Computed values

Sr7Ru3O13 (Pbam); DFT-r2SCAN (remark: the magnetic order is undecided); magnetic moment: 0.26 μ_B/atom